{"formula": "a-In-Si-O (In:Si = 14:1) containing an H_i defect", "case": "averaged across sites", "xc": "DD-PBE0", "remark": "a learned potential made the glass; not checked against measurements", "lowest single-hop barrier, charge +1, proton hopping to another O [eV]": 0.63}
{"formula": "a-In-Zn-O (In:Zn = 2:1) containing an F_i defect", "case": "mean over 5 sites with 1 In + 2 Zn around the defect's anion", "xc": "HSE06 hybrid DFT", "remark": "a learned potential made the glass; not checked against measurements; a lower hop is often missed; one hop doesn't show how mobile it is", "lowest F hopping barrier, q = -1 [eV]": 0.92}
{"formula": "Cl on O's site in amorphous Ga-Zn oxide (Ga:Zn = 5:1)", "case": "mean over sites", "xc": "HISS", "remark": "a learned potential made the glass; not checked against measurements; a lower hop is often missed; one hop doesn't show how mobile it is", "lowest Cl hopping barrier, q = +1 [eV]": 1.65}
{"formula": "a-Ga-Zn-O (Ga:Zn = 1:1) containing an F_i defect", "case": "averaged across sites", "xc": "HISS", "remark": "a learned potential made the glass; not checked against measurements; a lower hop is often missed; one hop doesn't show how mobile it is", "lowest F hopping barrier, q = -1 [eV]": 1.14}
{"formula": "O vacancy occupied by a single H atom in amorphous In-Ga-Sn-O (In:Ga:Sn = 4:1:1)", "case": "averaged across sites", "xc": "HSE06 (relaxed in HSE06)", "remark": "a learned potential made the glass; not checked against measurements; in r2SCAN it would probably ionise first at some sites", "ΔE‡ of the lowest-barrier hop from H on metal to hydroxyl, defect charge +1 [eV]": 1.04, "Ea,min of a single metal-to-metal H hop, q = +1 [eV]": 1.85}
{"formula": "interstitial H in amorphous In-Sb oxide (In:Sb = 5:1)", "case": "mean over sites", "xc": "r2SCAN meta-GGA", "remark": "a learned potential made the glass; not checked against measurements", "lowest single-hop barrier, charge +1, proton hopping to another O [eV]": 0.66}
{"formula": "a-In-Nb-O (In:Nb = 5:1) containing an H_i defect", "case": "averaged across sites", "xc": "DD-PBE0", "remark": "a learned potential made the glass; not checked against measurements; only 4 of 12 sites gave a value; in r2SCAN it would probably ionise first at some sites", "ΔE‡ of the lowest-barrier hop from H on metal to hydroxyl, defect charge -1 [eV]": 0.96}